{"compound": "AgF8K4Rb3", "space_group": "C2/m", "method": "DFT (r2SCAN)", "energy separation between the two highest valence bands [eV]": 0.25}